Simulation summary

## LiNbRhIn [F-43m]
hybrid DFT (HSE06) results
remark: doubtful
mean electron mass: 0.33 electron masses

## Co7Ag3 [Amm2]
DFT (PBEsol) results
energy of formation: 0.30 eV per atom

## VNi [P4/nmm], Va_Ni^{0} defect, 32-atom cell
DFT (r2SCAN) results
density of states within about 0.4 eV of the Fermi level: 0.893 states/eV per atom

## Mg2CdZnSe4 [I-42m], (100) surface, 11.8 Å film
DFT (r2SCAN) results
electron affinity: 5.32 eV

## SrSc2In3 [P4/mmm], v_Sc^{0} defect, 24-atom cell
HISS results
density of states within about 0.4 eV of the Fermi level: 0.452 states/eV per atom

## CeAgSi2 [Cmcm]
DFT (PBEsol) results
energy of formation: -0.54 eV per atom

## RuI3 [P63/mcm], neutral I interstitial, 24-atom cell
HSE06+D3(BJ) results
remark: doubtful: the cells may differ in a second way, such as a distortion that only some of them made, so their differences needn't come from the stated change
density of states within about 0.4 eV of the Fermi level: 0.229 states/eV per atom

## PdZn3 [C2/m], neutral N interstitial, 32-atom cell
DFT (r2SCAN) results
density of states within about 0.4 eV of the Fermi level: 0.257 states/eV per atom